According to r2SCAN, Ti2CoPdCu2Al2 (space group P-4m2) has a titanium electric field gradient (Vzz) of -0.38 ×10²¹ V/m², a Ti quadrupolar asymmetry parameter ηQ of 0.47, a Ti quadrupolar coupling constant CQ (absolute value) of 2.28 MHz, a position of the highest-frequency peak in the titanium NQR spectrum of 0.477 MHz, a cobalt electric field gradient (Vzz) of 0.24 ×10²¹ V/m² and a Co quadrupolar asymmetry parameter ηQ of 0.55.
At the r2SCAN+rVV10 level, MgSe2O6F2 (space group P-3) shows an oxygen electric field gradient (Vzz) of 18.3 ×10²¹ V/m², an O quadrupolar asymmetry parameter ηQ of 0.11, an O quadrupolar coupling constant CQ (absolute value) of 11.3 MHz, a position of the highest-frequency peak in the oxygen NQR spectrum of 3.39 MHz, a fluorine electric field gradient (Vzz) of 24.3 ×10²¹ V/m² and a F quadrupolar asymmetry parameter ηQ of 0.00.
At the r2SCAN level, scandium cobalt germanide (ScCoGe) (space group Pnma) shows a scandium electric field gradient (Vzz) of -2.10 ×10²¹ V/m², a Sc quadrupolar asymmetry parameter ηQ of 0.51, a Sc quadrupolar coupling constant CQ (absolute value) of 11.2 MHz, a position of the highest-frequency peak in the scandium NQR spectrum of 2.33 MHz, a cobalt electric field gradient (Vzz) of -5.37 ×10²¹ V/m² and a Co quadrupolar asymmetry parameter ηQ of 0.69.
According to r2SCAN+rVV10, Cu2As2Se5 (space group C2/m) has a copper electric field gradient (Vzz) of -3.75 ×10²¹ V/m², a Cu quadrupolar asymmetry parameter ηQ of 0.49, a Cu quadrupolar coupling constant CQ (absolute value) of 20.0 MHz, a position of the highest-frequency peak in the copper NQR spectrum of 10.4 MHz, an arsenic electric field gradient (Vzz) of -13.9 ×10²¹ V/m² and an As quadrupolar asymmetry parameter ηQ of 0.11.
According to r2SCAN, intermetallic Zr2Zn16Al (space group R3m) has an aluminum electric field gradient (Vzz) of -2.09 ×10²¹ V/m², an Al quadrupolar asymmetry parameter ηQ of 0.00, an Al quadrupolar coupling constant CQ (absolute value) of 7.41 MHz and a position of the highest-frequency peak in the aluminum NQR spectrum of 2.22 MHz.
According to r2SCAN+rVV10, Tl2TcCl4F2 (space group C2/m) has a thallium electric field gradient (Vzz) of 4.12 ×10²¹ V/m², a Tl quadrupolar asymmetry parameter ηQ of 0.94, a technetium electric field gradient (Vzz) of -8.07 ×10²¹ V/m², a Tc quadrupolar asymmetry parameter ηQ of 0.02, a Tc quadrupolar coupling constant CQ (absolute value) of 25.2 MHz and a position of the highest-frequency peak in the technetium NQR spectrum of 4.19 MHz.
According to r2SCAN+rVV10, Na3AsSe3 (space group P2_13) has an arsenic electric field gradient (Vzz) of -14.6 ×10²¹ V/m², an As quadrupolar asymmetry parameter ηQ of 0.00, an As quadrupolar coupling constant CQ (absolute value) of 110 MHz, a position of the highest-frequency peak in the arsenic NQR spectrum of 54.8 MHz, a selenium electric field gradient (Vzz) of 37.4 ×10²¹ V/m² and a Se quadrupolar asymmetry parameter ηQ of 0.10.
According to r2SCAN, BaIr2Ge2 (space group I4/mmm) has a barium electric field gradient (Vzz) of -12.8 ×10²¹ V/m², a Ba quadrupolar asymmetry parameter ηQ of 0.00, a Ba quadrupolar coupling constant CQ (absolute value) of 73.2 MHz, a position of the highest-frequency peak in the barium NQR spectrum of 36.6 MHz, a germanium electric field gradient (Vzz) of 3.33 ×10²¹ V/m² and a Ge quadrupolar asymmetry parameter ηQ of 0.00.
According to r2SCAN, Hf8NiIr3 (space group C222) has a nickel electric field gradient (Vzz) of 2.78 ×10²¹ V/m², a Ni quadrupolar asymmetry parameter ηQ of 0.20, a Ni quadrupolar coupling constant CQ (absolute value) of 10.9 MHz and a position of the highest-frequency peak in the nickel NQR spectrum of 5.48 MHz.
At the r2SCAN level, yttrium silver oxide (Y2AgO2) (space group I4/mmm) shows a silver electric field gradient (Vzz) of 15.7 ×10²¹ V/m², an Ag quadrupolar asymmetry parameter ηQ of 0.00, an yttrium electric field gradient (Vzz) of 2.63 ×10²¹ V/m², an Y quadrupolar asymmetry parameter ηQ of 0.00, an oxygen electric field gradient (Vzz) of 1.03 ×10²¹ V/m² and an O quadrupolar asymmetry parameter ηQ of 0.00.
According to r2SCAN, intermetallic Ti4NbAl (space group Cmcm) has a niobium electric field gradient (Vzz) of 1.19 ×10²¹ V/m², a Nb quadrupolar asymmetry parameter ηQ of 0.32, a Nb quadrupolar coupling constant CQ (absolute value) of 9.18 MHz, a position of the highest-frequency peak in the niobium NQR spectrum of 1.52 MHz, an aluminum electric field gradient (Vzz) of -1.15 ×10²¹ V/m² and an Al quadrupolar asymmetry parameter ηQ of 0.27.
At the r2SCAN+rVV10 level, cesium tin sulfide (CsSnS3) (space group P-1) shows a cesium electric field gradient (Vzz) of 5.47 ×10²¹ V/m², a Cs quadrupolar asymmetry parameter ηQ of 0.24, a Cs quadrupolar coupling constant CQ (absolute value) of 0.454 MHz, a position of the highest-frequency peak in the cesium NQR spectrum of 0.097 MHz, a tin electric field gradient (Vzz) of -6.22 ×10²¹ V/m² and a Sn quadrupolar asymmetry parameter ηQ of 0.12.
At the r2SCAN level, cubic Laves phase SrPd2 (space group Fd-3m) shows a strontium electric field gradient (Vzz) of 0.00 ×10²¹ V/m².
At the r2SCAN level, intermetallic Ca3Ni7Pd2 (space group R-3m) shows a palladium electric field gradient (Vzz) of -4.29 ×10²¹ V/m², a Pd quadrupolar asymmetry parameter ηQ of 0.00, a Pd quadrupolar coupling constant CQ (absolute value) of 68.5 MHz and a position of the highest-frequency peak in the palladium NQR spectrum of 20.5 MHz.
At the r2SCAN level, B19 MoIr shows a molybdenum electric field gradient (Vzz) of -5.30 ×10²¹ V/m², a Mo quadrupolar asymmetry parameter ηQ of 0.27, a Mo quadrupolar coupling constant CQ (absolute value) of 2.82 MHz and a position of the highest-frequency peak in the molybdenum NQR spectrum of 0.833 MHz.
According to r2SCAN, barium palladium germanide (BaPd2Ge) (space group R-3m) has a barium electric field gradient (Vzz) of -16.9 ×10²¹ V/m², a Ba quadrupolar asymmetry parameter ηQ of 0.00, a Ba quadrupolar coupling constant CQ (absolute value) of 96.6 MHz, a position of the highest-frequency peak in the barium NQR spectrum of 48.3 MHz, a palladium electric field gradient (Vzz) of 9.63 ×10²¹ V/m² and a Pd quadrupolar asymmetry parameter ηQ of 0.00.
According to r2SCAN+rVV10, barium chromium sulfide (Ba2CrS3) (space group Pnma) has a chromium electric field gradient (Vzz) of 1.40 ×10²¹ V/m², a Cr quadrupolar asymmetry parameter ηQ of 0.25, a Cr quadrupolar coupling constant CQ (absolute value) of 5.09 MHz and a position of the highest-frequency peak in the chromium NQR spectrum of 2.57 MHz.
At the r2SCAN+U+rVV10 level, manganese gallium chloride (MnGa2Cl8) (space group Pc) shows a manganese electric field gradient (Vzz) of -0.91 ×10²¹ V/m², a Mn quadrupolar asymmetry parameter ηQ of 0.14, a Mn quadrupolar coupling constant CQ (absolute value) of 7.26 MHz and a position of the highest-frequency peak in the manganese NQR spectrum of 2.17 MHz.
According to r2SCAN+rVV10, TiOS (space group P2_1/m) has a titanium electric field gradient (Vzz) of -3.36 ×10²¹ V/m², a Ti quadrupolar asymmetry parameter ηQ of 0.87, a Ti quadrupolar coupling constant CQ (absolute value) of 20.1 MHz, a position of the highest-frequency peak in the titanium NQR spectrum of 3.95 MHz, an oxygen electric field gradient (Vzz) of 1.17 ×10²¹ V/m² and an O quadrupolar asymmetry parameter ηQ of 0.05.
At the r2SCAN+U level, lanthanum titanium trioxide (space group R-3c) shows a lanthanum electric field gradient (Vzz) of 10.3 ×10²¹ V/m², a La quadrupolar asymmetry parameter ηQ of 0.00, a La quadrupolar coupling constant CQ (absolute value) of 51.2 MHz, a position of the highest-frequency peak in the lanthanum NQR spectrum of 11.0 MHz, a titanium electric field gradient (Vzz) of -6.00 ×10²¹ V/m² and a Ti quadrupolar asymmetry parameter ηQ of 0.00.
At the r2SCAN level, Y2Fe3Si5 (space group P4/mnc) shows an yttrium electric field gradient (Vzz) of 4.32 ×10²¹ V/m² and an Y quadrupolar asymmetry parameter ηQ of 0.45.
At the r2SCAN+rVV10 level, C4H16N10O6S (space group P-1) shows a sulfur electric field gradient (Vzz) of 0.41 ×10²¹ V/m², a S quadrupolar asymmetry parameter ηQ of 0.40, a S quadrupolar coupling constant CQ (absolute value) of 0.685 MHz and a position of the highest-frequency peak in the sulfur NQR spectrum of 0.352 MHz.
At the r2SCAN+rVV10 level, La4RuCl5 (space group C2/m) shows a ruthenium electric field gradient (Vzz) of 31.8 ×10²¹ V/m², a Ru quadrupolar asymmetry parameter ηQ of 0.72, a Ru quadrupolar coupling constant CQ (absolute value) of 354 MHz and a position of the highest-frequency peak in the ruthenium NQR spectrum of 98.1 MHz.
According to r2SCAN+rVV10, PbSe (space group P63/mmc) has a lead electric field gradient (Vzz) of -5.68 ×10²¹ V/m², a Pb quadrupolar asymmetry parameter ηQ of 0.00, a selenium electric field gradient (Vzz) of -0.49 ×10²¹ V/m² and a Se quadrupolar asymmetry parameter ηQ of 0.00.